| Crystal | Space group | Case | Method | Remark | Surface energy relative to the bulk and H2 molecules [J/m²] |
|---|---|---|---|---|---|
| GeSi3 | P3m1 | (11-20) surface, 11.7 Å film, hydrogen-capped | PBEsol | doubtful: it includes the strain energy of another functional's geometry | 0.217 |
| ordered Si0.5Ge0.5 | R-3m, #166 | (10-10) facet, 4.6-Å-thick slab passivated with hydrogen | MACE-MPA-0 (machine-learned potential) | - | 0.291 |
| diamond-cubic Ge | Fd-3m | (001) surface, 5.7 Å film, hydrogen-capped | PBE+D3(BJ) | doubtful: it includes the strain energy of another functional's geometry | 0.717 |
| Si5C | I-4m2, #119 | (1 0 0) facet, 3.6-Å-thick slab passivated with hydrogen | PET-MAD-S 1.6 (machine-learned potential) | - | -0.074 |
| SnSi2Ge3 | I-4m2, #119 | (1 0 0) facet, 6.1-Å-thick slab passivated with hydrogen | PET-OMAD-S (machine-learned potential) | - | 0.261 |
| diamond cubic elemental silicon | - | (1 1 0) facet, 5.8-Å-thick slab passivated with hydrogen | rSCAN | - | 0.112 |
| ordered Sn0.25Si0.75 | C2/m, #12 | (1 1 0) facet, 7.7-Å-thick slab passivated with hydrogen | PBEsol | - | 0.262 |
| C | Fd-3m | (110) surface, 3.8 Å film, hydrogen-capped | PBEsol | - | -0.787 |